Computed values

Calculations on an extra Ar atom in amorphous Ta2N (in one cell, at the most stable site, with nearby atoms Ta 2.55, N 2.60, Ta 2.64, N 2.65, Ta 2.69, N 2.73, N 2.80, Ta 3.01, Ta 3.05, Ta 3.20 Å away) with DFT-r2SCAN (remark: a most stable site has a host atom moved to another place, and a lower one may have been missed; a learned potential made the glass) yield an Ar vib. freq. (lowest of 3, fixed host) of 175 cm⁻¹, a frequency of the second-lowest of the three argon vibrational modes with the host held fixed of 243 cm⁻¹ and an ω<sub>max</sub> of the three Ar vibrational modes in the frozen-host approximation of 303 cm⁻¹.